gallium arsenide (Ga5As4) in I-4m2, #119 by r2SCAN+rVV10 → magnetization M 0.00 μB/atom
indium tungsten nitride (In4W6N9) in R3m, #160 by r2SCAN+rVV10 → magnetization M 0.00 μB/atom
CaFe2Pt intermetallic in Cmcm, #63 by r²SCAN → magnetization M 0.00 μB/atom
K2W4O13 in P-3 by r²SCAN → magnetization M 0.00 μB/atom
RbLi4AsI2 in P4/mmm by r2SCAN+rVV10 → magnetization M 0.00 μB/atom
RhIn in P4/mmm by r2SCAN+rVV10 → magnetization M 0.00 μB/atom
potassium calcium tin chloride (K2CaSnCl6) in P21/c, #14 by r2SCAN+rVV10 → magnetization M 0.00 μB/atom
W3TcSi8 in Cmcm by r²SCAN → magnetization M 0.00 μB/atom
AlCsGd2O10Ta2 in P21/c, #14 by r2SCAN+rVV10 → magnetization M 0.00 μB/atom
MgIrZn in Imma by r²SCAN (remark: the magnetic order is undecided) → magnetization M 0.00 μB/atom
Ca4H8O7S in P3m1, #156 by r2SCAN+rVV10 → magnetization M 0.00 μB/atom
Mn2GaO6 in Pnnm by r²SCAN (remark: the magnetic order is undecided) → magnetization M 0.00 μB/atom